formula	symmetry	theory	remark	hole mass (harmonic mean over directions) [m_e]
Ta2FeInO8	Cm, no. 8	DFT (r2SCAN)	doubtful	3.334